Within PBEsol, GaInRbCsO₄ [I-4, #82] (at 6 GPa) is found to have a static ε_r of 9.6. Within r2SCAN, HgBa₂O₂Br₂ [C2/m, #12] is found to have a static ε_r of 9.7. Ta₂AlScO₈ [Cmmm, #65] was studied in PBEsol, where its static ε_r equals 47.5. Within PBEsol, MgBa₂S₂Br₂ [I4/mmm, #139] is found to have a static ε_r of 14.3.